First-principles data

## chromium chloride CrCl2 (P2_1/c, monoclinic)
r²SCAN+rVV10 results
theoretical band gap: 0.15 eV

## inverse Heusler V2FeAl, j: 0.45, double counting: fixed, bands: r2scan, kelvin: 600
r²SCAN+DMFT at 600 K with J = 0.45 eV and a fixed double counting results
proportion of states on the magnetic ions at the poorer edge of the DMFT band gap, defined as 0 if the gap is absent or set by a broad band: 0.00 %

## Cr2O3(PO4) (P1, triclinic)
r²SCAN+U results
shear modulus G: 29 GPa
E: 67 GPa

## ruthenium rhenium oxide RuRe2O6 (Pbcn, orthorhombic)
r2SCAN meta-GGA results
mass density: 10.21 g/cm3
formation energy ΔE_cp relative to the most competing phases: 70 meV/atom
cohesive energy: 5.77 eV atom⁻¹
density of states at the Fermi level: 0.10 per eV per atom

## MgIn2Ga intermetallic (R-3m, rhombohedral)
r2SCAN meta-GGA results
formation energy from the elements: -0.05 eV atom⁻¹

## Ba2Bi3 (Immm), no spin
r2SCAN meta-GGA results
formation energy from the elements: -0.94 eV atom⁻¹

## TiW2Al intermetallic (Fm-3m, cubic)
r2SCAN meta-GGA results
highest magnetic moment on any atom: 0.19 μB
magnetization: 0.09 T
modulus of the electron spin polarization P(E_F): 9 %

## La8Fe4Ti4GeAsP2N12 (Pmm2, orthorhombic), double counting: fixed, bands: pbesol, kelvin: 600
PBEsol+DMFT at 600 K with a fixed double counting, paramagnetic results
charge gap of the paramagnetic DMFT solution: 0.0 eV
effective mass enhancement from dynamical mean-field theory: 2.11
DMFT electronic specific heat coefficient per formula unit: 67.5 mJ/(mol K²)
largest PM-state long-lived site magnetic moment along one axis calculated with DMFT: 1.01 μB
largest unscreened (instantaneous) local moment along one axis within DMFT: 2.04 μB